Hf_Zn defect near the interface between amorphous HfO2 and the amorphous InGaZn4O7 beneath it (1.5 Å deep in the a-InGaZn4O7 layer measured from interface 1, bonded to 4 O) was studied in HSE06 (remark: one site in one model; shallow levels aren't counted; includes a wider rearrangement of the stack), where its stable charge state across the a-InGaZn4O7 band gap equals 2 e.
Within HISS, fluorine interstitial close to the amorphous Al2O3/amorphous InGaZn4O7 interface (0.9 Å into the amorphous Al2O3 from interface 1, bonded to 1 Al + 1 Ga + 1 Zn at charge -1) (remark: one site in one model; shallow levels aren't counted) is found to have a stable charge state across the a-InGaZn4O7 band gap of -1 e.